DFT results

Cs8MnAu8I15Br8 (P1, triclinic)
functional: HSEsol
largest local moment: 4.41 Bohr magnetons
magnetization: 0.03 T

Sc7W12ReO48 (P1, triclinic)
functional: r2SCAN meta-GGA
remark: the magnetic order is undecided
largest local moment: 0.92 Bohr magnetons
magnetization: 0.02 T
ferromagnetic stabilization energy relative to the lowest competing magnetic order: 0.0 meV per magnetic atom